Crystal  Case  Theory  Remark  Energy change on moving the defect from bulk MoSi2 to the boundary (negative if energetically favourable) [eV]
diffusion of the Mo vacancy along the coincidence interface of tetragonal MoSi2(110) with β-Si3N4(0001)  matched at 3:1 surface cells, rotated by 29.9°, Si3N4 strained by 3.1% and 2.8%  RPBE  the same calculation in r2SCAN missed its lab check; an idealized interface  -1.83
diffusion of the Si vacancy along the coincidence interface of tetragonal MoSi2(110) with bcc Ta(110)  3:7 lattice match, 24.7° rotation, strains of 1.4% and -3.1% in Ta  DFT-PBEsol  the same calculation in r2SCAN missed its lab check; an idealized interface  -0.56
diffusion of the Mo self-interstitial along the (211) twin boundary in C11b MoSi2  -  DFT-PBEsol  not checked against measurements; the defect's lowest form includes an antisite, and might come apart  -5.25
diffusion of the Si vacancy along the coincidence interface of tetragonal MoSi2(110) with two sheets of graphene  matched at 4:13 surface cells, rotated by 13.9°, graphene strained by 2.1% and 1.8%  rev-vdW-DF2  the same calculation in r2SCAN missed its lab check; an idealized interface  -1.45
diffusion of the Si self-interstitial along the coincidence interface of tetragonal MoSi2(110) with N-terminated TiN(111)  4:9 surface unit cells, twist angle 0.1°, in-plane strain in TiN of 0.9% and 0.6%  RPBE  the same calculation in r2SCAN missed its lab check; an idealized interface  -5.44
diffusion of the Si self-interstitial along the coincidence interface of tetragonal MoSi2(110) with Ru(0001)  7:19 lattice match, 4.2° rotation, strains of 1.6% and 1.3% in Ru  DFT-r2SCAN  this method missed its lab check; an idealized interface; metastable, as the host can rebuild around the defect; the defect probably lies lower away from the interface  -3.64
diffusion of the Mo self-interstitial along the coincidence interface of tetragonal MoSi2(110) with Si-terminated 3C-SiC(111)  4:9 surface unit cells, twist angle 0.1°, in-plane strain in SiC of -2% and -2.3%  DFT-r2SCAN  this method missed its lab check; an idealized interface; the defect's lowest form includes an antisite, and might come apart  -5.55